First-principles data

Cu2BeSiTe4 (space group I-4) by HSE → calculated minimum direct band gap 1.68 eV